Calculated properties

Within vdW-DF-cx, a neutral silicon vacancy defect (site 1 of 2) in C4Si3Ta [Amm2] (32-atom cell, chemical potentials of the pure elements) (remark: doubtful: it includes the strain energy of another functional's geometry) is found to have a formation energy E_f of 3.3 eV.

Within r²SCAN, C5Mo2Si3 [Cm] is found to have an electronic DOS in a window of about ±0.4 eV centered on the Fermi energy of 0.301 states/eV per atom.

Within HSE06, the (010) facet of Cu4Pt7 [P-1] (13.8 Å thin film) is found to have a WF of 5.1 eV.

Within r²SCAN, a neutral S vacancy in Na6S2O9 [I4/mmm] (34-atom cell, from the pure elements) is found to have a formation energy E_f of 13.9 eV.

Within PBEsol+D3(BJ), the (010) facet of AgCl7Cs2 [I4/mmm] (15.1 Å thin film) (remark: doubtful: it includes the strain energy of another functional's geometry) is found to have a surface energy γ of 0.2 J m⁻².

Gallium at the silicon position in HfRh4SiZn2 [P4/mmm] (1/4 substitution) was studied in HSE12, where its electronic DOS in a window of about ±0.4 eV centered on the Fermi energy equals 0.149 states/eV per atom.

Within HISS, the (110) facet of InMnTi2 [P4/mmm] (4.3 Å thin film) (remark: doubtful: it includes the strain energy of another functional's geometry) is found to have a surface energy γ of 2.1 J m⁻².

Within GGA-PBEsol, a neutral sulfur vacancy defect (next to 1 Cd and 3 Zn) in ordered Cd0.25Zn0.75S0.75Se0.25 [Amm2] (32-atom cell, chemical potentials of the pure elements) is found to have a formation energy E_f of 2.7 eV.